Calculated properties

Crystal; Space group; Case; Functional; Remark; Result; experiment
Ge₂HfSiN₄O₂; P1; [010] axis strained uniaxially by +2%; RPBE; -; hole eff. mass (directional harmonic avg.) 3.147 m₀; -
Bi₂AuCuS₄; Pm; (001) plane strained biaxially by +1.5%; LDA; doubtful: the gap is so narrow that the bands may be crossed or inverted; calculated lowest direct bandgap 0.165 eV; -
InGaP₂; Cm; -; PBE0@PBE; -; calculated band gap 2.43 eV; InGaP2 (phase not stated): band gap = 1.8 eV
high-temperature clinoenstatite (magnesium metasilicate); -; +2% [001] uniaxial strain, lateral dimensions fixed; PBEsol0; -; calculated lowest direct bandgap 6.951 eV; unstrained MgSiO3 (enstatite, Pbca): band gap = 8.8 eV (300 K, normal-incidence specular reflectance)
CaMgAsI; Pmm2; (001) plane strained biaxially by +1%; PBE+D3; -; cell volume per atom 36.0 Å3/atom; -
Ga₃AlAs₄; R3m; -; PBEsol; -; cell volume per atom 22.7 Å3/atom; -
Ti2CuAl; Cmmm; +1.2% uniaxial strain along [100]; PBEsol; -; "electronic density of states near the Fermi level (within about 0.2 eV) 1.066 states/eV per atom; mean carrier speed at the Fermi energy 2.937 10⁵ m/s; strain energy 0.388 meV atom⁻¹; uniaxial stress (+ tensile, − compressive) 0.836 GPa"; -
macedonite (PTO); -; -; PBEsol; doubtful; static dielectric constant ε_0 76.9; static permittivity = 200 (ceramic, approximate)